Co3H (P63/mmc)
functional: r2SCAN meta-GGA
net magnetic moment μ: 1.26 μ_B/atom